Compound; System; Functional; Remark; Result
cluster of 3 W atoms on Ru(0001); most favorable lying-down configuration; r2SCAN+rVV10; -; "d_min(W-W) in the cluster 2.53 Å; d_min to surface Ru 2.46 Å; total Bader charge of the cluster 1.09 e; Σm_Hirshfeld over the cluster atoms (spin only) 0.0 Bohr magnetons; adhesion energy relative to the free cluster frozen in its supported geometry (positive = bound) 13.80 eV"
a 5-atom W cluster on monolayer MoS2; lowest heaped or upright form; r2SCAN+rVV10; -; "d_min(W-W) in the cluster 2.32 Å; d_min to surface S 2.26 Å; total Bader charge of the cluster 2.15 e; Σm_Hirshfeld over the cluster atoms (spin only) 0.0 Bohr magnetons; adhesion energy relative to the free cluster frozen in its supported geometry (positive = bound) 6.88 eV"
5-atom W cluster on the clean buckled-dimer Si(100)-p(2×2) surface; most stable isomer not lying flat on the surface; r2SCAN+rVV10; an atom lies within the surface; "d_min(W-W) in the cluster 2.43 Å; d_min to surface Si 2.47 Å; total Bader charge of the cluster 1.22 e; Σm_Hirshfeld over the cluster atoms (spin only) 0.3 Bohr magnetons; adhesion energy relative to the free cluster frozen in its supported geometry (positive = bound) 14.25 eV"
2-atom W cluster on θ-TaN(0001) with a full layer of NH in the sites of the next N; most favorable lying-down configuration; PBEsol; an idealized termination; "d_min(W-W) in the cluster 2.46 Å; d_min to surface N 1.94 Å; total Bader charge of the cluster 1.56 e; Σm_Hirshfeld over the cluster atoms (spin only) 1.0 Bohr magnetons; adhesion energy relative to the free cluster frozen in its supported geometry (positive = bound) 6.81 eV"
a 5-atom W cluster on bare CoSi2(111), ending in a Si-Co-Si trilayer; lowest flat-lying form; r2SCAN+rVV10; -; "d_min(W-W) in the cluster 2.45 Å; d_min to surface Si 2.46 Å; total Bader charge of the cluster 1.34 e; Σm_Hirshfeld over the cluster atoms (spin only) 0.0 Bohr magnetons; adhesion energy relative to the free cluster frozen in its supported geometry (positive = bound) 19.98 eV"
cluster of 6 W atoms on Ta(110); most favorable lying-down configuration; r2SCAN+rVV10; -; "d_min(W-W) in the cluster 2.53 Å; d_min to surface Ta 2.53 Å; total Bader charge of the cluster -2.34 e; Σm_Hirshfeld over the cluster atoms (spin only) 0.0 Bohr magnetons; adhesion energy relative to the free cluster frozen in its supported geometry (positive = bound) 25.05 eV"